Calculations on Pt2IrFe5 in I4/mmm with r²SCAN yield a mean Bader charge (Fe) of 0.60 e, a mean Bader charge (Ir) of -0.86 e and a mean Bader charge (Pt) of -1.07 e. With r²SCAN, we obtain for NbPd6Au2 in P42/mnm a states at the Fermi level of 0.44 per eV per atom. With r²SCAN+U+rVV10, we obtain for FeLiKBr4 in I-4 a mean Bader charge (K) of 0.86 e, a mean Bader charge (Li) of 0.89 e, a mean Bader charge (Fe) of 1.21 e and a mean Bader charge (Br) of -0.74 e. With r²SCAN+U+rVV10, we obtain for VSn2KBr8 in P-1 an electrons per atom (filled shells, K 3p) of 6.0, a band centre from the valence band top (filled shells, K 3p) of -12.74 eV, an electrons per atom (filled shells, Sn 5s) of 1.9, a band centre from the valence band top (filled shells, Sn 5s) of -4.82 eV, an electrons per atom (filled shells, Sn 5p) of 1.5 and an electrons per atom (filled shells, V 3d) of 3.5. With r²SCAN+rVV10 shifted to the HSE06 gap, we obtain for Sc2CBr2 in P-3m1 a refractive index at 589 nm (across c) of 3.88 and a refractive index at 589 nm (along c) of 2.78. Calculations on C14H8Br2O2 in P21212 with r²SCAN+rVV10 yield a mean Bader basin volume (C) of 10.0 Å³, a mean Bader basin volume (H) of 5.9 Å³, a mean Bader basin volume (O) of 17.0 Å³ and a mean Bader basin volume (Br) of 35.4 Å³. Calculations on SrBiSbO6 in P-31c with r²SCAN yield a bulk over shear modulus of 2.11, a longitudinal sound speed of 4.90 km/s, a transverse sound speed of 2.64 km/s, a mean sound speed of 2.95 km/s, a Debye temperature of 354 K and a minimum lattice thermal conductivity of 0.92 W/(m K). Calculations on SnAgPd2 in Fm-3m with r²SCAN yield an electrons per atom (filled shells, Sn 5p) of 2.8 and a band centre from the Fermi level (filled shells, Sn 5p) of -3.82 eV.